HISS predicts that interstitial oxygen near the interface between amorphous HfO2 and the underlying amorphous SiO2 (6.0 Å into the amorphous HfO2 from interface 1, bonded to 2 O at charge +2, bonded to 3 Hf at charge -2) (remark: one site in one model; the same calculation in HSE06 missed its lab check) has a (+2/+1) charge transition level above the a-HfO2 VBM of 1.77 eV and a (+1/0) charge transition level above the a-HfO2 VBM of 1.88 eV.